First-principles data

compound; case; method; remark; result
amorphous oxide with a metal composition of In:Ga:Zn = 1:1:4; "Zn atom (neighbours O at 1.91, 1.96, 1.96 and 2.15 Å; nearest metal Zn at 2.87 Å; 2.56 Å from the defect) at interstitial H (charge +1; as a hydroxyl; nearest metals Zn at 2.5 Å, Zn at 2.5 Å, Zn at 2.6 Å, Zn at 2.7 Å and Ga at 3.2 Å)"; r²SCAN; "such values missed their lab check; a learned potential made the glass"; "⁶⁷Zn quadrupolar coupling constant C_Q -21.5 MHz; quadrupolar asymmetry 0.89"
InGaZnO4 with an amorphous structure; "Zn atom (bonded to 4 O; 3.30 Å from the defect) at an O vacancy holding one H (charge +1; as H on metal; the missing O was bonded to 2 In, 1 Ga and 1 Zn; nearest metals Ga at 1.7 Å, In at 2.4 Å, Zn at 2.6 Å, In at 2.8 Å and Zn at 3.2 Å)"; LAK on r²SCAN geometries; "such values missed their lab check; a learned potential made the glass"; ⁶⁷Zn quadrupolar coupling constant C_Q 19.1 MHz
In-Zn-O in the amorphous phase (In:Zn at. ratio 1:1); Zn atom (bonded to 4 O at 1.94 to 2.09 Å) (the higher in coupling of 2 such), sample 1, generated by quenching, no defect introduced; r²SCAN; "such values missed their lab check; a learned potential made the glass"; "⁶⁷Zn quadrupolar coupling constant C_Q 27.1 MHz; quadrupolar asymmetry 0.50"
amorphous oxide with a metal composition of In:Ga:Zn = 2:1:2; "Zn atom (bonded to 4 O; 3.75 Å from the defect) at an O vacancy (charge +2; the missing O was bonded to 2 Ga and 1 Zn; nearest metals Zn at 2.1 Å, Ga at 2.3 Å, Ga at 2.8 Å, Zn at 3.1 Å and In at 3.1 Å)"; HSE06 on r²SCAN geometries; "such values missed their lab check; a learned potential made the glass"; ⁶⁷Zn quadrupolar coupling constant C_Q -21.7 MHz
amorphous In-Ga-Zn oxide (In:Ga:Zn = 1:3:2); Zn atom (bonded to 5 O at 1.94 to 2.41 Å), defect-free, quenched sample 2; r²SCAN with semicore states; "such values missed their lab check; a learned potential made the glass"; ⁶⁷Zn quadrupolar coupling constant C_Q 26.9 MHz
amorphous In-Zn oxide (In:Zn = 2:1); "Zn atom (neighbours O at 2.04, 2.04, 2.06, 2.25 and 2.30 Å; nearest metal In at 3.01 Å; 2.76 Å from the defect) at interstitial H (charge +1; as a hydroxyl; nearest metals Zn at 2.4 Å, In at 2.7 Å, In at 2.7 Å, Zn at 2.8 Å and In at 2.9 Å)"; LAK on r²SCAN geometries; "such values missed their lab check; a learned potential made the glass; includes a lasting rearrangement of the glass; the sign means little, as η is near 1"; "⁶⁷Zn quadrupolar coupling constant C_Q 20.6 MHz; quadrupolar asymmetry 0.94"
amorphous oxide with a metal composition of In:Ga:Zn = 1:1:2; "Zn atom (bonded to 4 O; 2.96 Å from the defect) at interstitial H (charge -1; as a hydroxyl; nearest metals Ga at 2.4 Å, In at 2.7 Å, In at 2.8 Å, Zn at 3.0 Å and In at 3.0 Å)"; r²SCAN; "such values missed their lab check; a learned potential made the glass; it may ionize in a larger cell; metals trap two of the electrons, and in HSE06 such forms are almost never as stable as charge +1; includes a lasting rearrangement of the glass"; "⁶⁷Zn quadrupolar coupling constant C_Q -28.5 MHz; quadrupolar asymmetry 0.87"
amorphous In-Zn oxide (In:Zn = 1:5); Zn atom (bonded to 4 O at 1.88 to 2.12 Å), defect-free, quenched sample 1; r²SCAN; "such values missed their lab check; a learned potential made the glass"; "⁶⁷Zn quadrupolar coupling constant C_Q 30.2 MHz; quadrupolar asymmetry 0.47"
In-Zn-O in the amorphous phase (In:Zn at. ratio 1:3); Zn atom (bonded to 4 O at 1.94 to 2.03 Å) (the lower in coupling of 2 such), sample 1, generated by quenching, no defect introduced; HSE06 on r²SCAN geometries; "such values missed their lab check; a learned potential made the glass"; ⁶⁷Zn quadrupolar coupling constant C_Q -16.2 MHz
amorphous oxide with a metal composition of In:Ga:Zn = 1:3:6; Zn atom (bonded to 4 O at 1.89 to 2.03 Å) (the lower in coupling of 2 such), sample 3, generated by quenching, no defect introduced; r²SCAN; "such values missed their lab check; a learned potential made the glass"; "⁶⁷Zn quadrupolar coupling constant C_Q -22.2 MHz; quadrupolar asymmetry 0.79"
amorphous In-Ga-Zn oxide (In:Ga:Zn = 2:1:1); Zn atom (bonded to 4 O at 1.96 to 2.12 Å), defect-free, quenched sample 6; HSE06 on r²SCAN geometries; "such values missed their lab check; a learned potential made the glass"; ⁶⁷Zn quadrupolar coupling constant C_Q -24.9 MHz
Ga-Zn-O in the amorphous phase (Ga:Zn at. ratio 1:5); Zn atom (bonded to 4 O at 1.90 to 2.30 Å), sample 1, generated by quenching, no defect introduced; r²SCAN; "such values missed their lab check; a learned potential made the glass"; "⁶⁷Zn quadrupolar coupling constant C_Q 32.7 MHz; quadrupolar asymmetry 0.59"
amorphous oxide with a metal composition of In:Ga:Zn = 4:2:3; "Zn atom (bonded to 5 O; 3.88 Å from the defect) at an O vacancy (charge +2; the missing O was bonded to 1 In, 1 Ga and 2 Zn; nearest metals Zn at 2.3 Å, Zn at 2.3 Å, Ga at 2.9 Å, Ga at 3.2 Å and In at 3.7 Å)"; HSE06 on r²SCAN geometries; "such values missed their lab check; a learned potential made the glass; includes a lasting rearrangement of the glass"; ⁶⁷Zn quadrupolar coupling constant C_Q 7.3 MHz
Ga-Zn-O in the amorphous phase (Ga:Zn at. ratio 2:1); Zn atom (bonded to 4 O at 1.90 to 1.99 Å), sample 1, generated by quenching, no defect introduced; r²SCAN with semicore states; "such values missed their lab check; a learned potential made the glass"; ⁶⁷Zn quadrupolar coupling constant C_Q 19.2 MHz
amorphous oxide with a metal composition of In:Ga:Zn = 3:1:2; "Zn atom (bonded to 4 O; 3.09 Å from the defect) at an O vacancy holding one H (charge +1; as H on metal; the missing O was bonded to 3 In; nearest metals In at 2.0 Å, In at 2.3 Å, In at 2.5 Å, Zn at 3.6 Å and In at 3.7 Å)"; HSE06 on r²SCAN geometries; "such values missed their lab check; a learned potential made the glass; the sign means little, as η is near 1"; ⁶⁷Zn quadrupolar coupling constant C_Q -23.0 MHz
amorphous oxide with a metal composition of In:Ga:Zn = 5:1:6; "Zn atom (bonded to 4 O; 3.85 Å from the defect) at an O vacancy (charge 0; the missing O was bonded to 4 In; nearest metals In at 1.5 Å, In at 2.1 Å, In at 2.2 Å, In at 2.6 Å and Zn at 3.7 Å)"; r²SCAN; "such values missed their lab check; a learned potential made the glass"; "⁶⁷Zn quadrupolar coupling constant C_Q 18.7 MHz; quadrupolar asymmetry 0.59"
amorphous Ga-Zn oxide (Ga:Zn = 1:2); "Zn atom (bonded to 4 O; 3.98 Å from the defect) at interstitial H (charge -1; as a hydroxyl; nearest metals Ga at 2.3 Å, Zn at 2.4 Å, Ga at 2.7 Å, Ga at 2.8 Å and Zn at 2.9 Å)"; HSE06 on r²SCAN geometries; "such values missed their lab check; a learned potential made the glass; metals trap two of the electrons, and in HSE06 such forms are almost never as stable as charge +1"; ⁶⁷Zn quadrupolar coupling constant C_Q 16.3 MHz
amorphous oxide with a metal composition of In:Ga:Zn = 2:1:3; "Zn atom (bonded to 4 O; 3.83 Å from the defect) at interstitial H (charge -1; as H on metal; nearest metals Ga at 1.7 Å, Zn at 2.0 Å, Zn at 2.4 Å, Zn at 2.8 Å and Zn at 3.2 Å)"; LAK on r²SCAN geometries; "such values missed their lab check; a learned potential made the glass; usually not the lowest form at this charge"; ⁶⁷Zn quadrupolar coupling constant C_Q 9.9 MHz